Calculated properties

At the r2SCAN meta-GGA level, NiCo3Mn2Si3(10-12) (space group #193) shows an electron work function of 4.53 eV.
At the r2SCAN meta-GGA level, AgZn2P2O8 (space group #14) shows a calculated bandgap energy of 0.69 eV.
At the r2SCAN+rVV10 level, the (100) surface of Rb5Zr4F21 (space group P21) shows an ionization potential (IP) of 8.10 eV.
According to r2SCAN meta-GGA, the (001) surface of ThMn2AlGe (space group I4mm) has a surface energy per unit area of 1.73 J/m^2.